Simulation summary

LaTlP2S6 (P2_1/c) | an estimate of Ce³⁺'s light (r2SCAN+U ΔSCF and a learned potential's force constants, scaled to measurement) | estimated photon energy of 5d → 4f emission from trivalent cerium 3.15 eV
xenotime YPO4 | an estimate of Ce³⁺'s light (r2SCAN+U ΔSCF and a learned potential's force constants, scaled to measurement) | estimated photon energy of 5d → 4f emission from trivalent cerium 3.82 eV
orthorhombic YLaO3, site: Y | an estimate of Ce³⁺'s light (r2SCAN+U ΔSCF and a learned potential's force constants, scaled to measurement) | estimated photon energy of 5d → 4f emission from trivalent cerium 2.19 eV
AlLaSrO4 (P2_12_12_1) | an estimate of Ce³⁺'s light (r2SCAN+U ΔSCF and a learned potential's force constants, scaled to measurement) | estimated photon energy of 5d → 4f emission from trivalent cerium 3.15 eV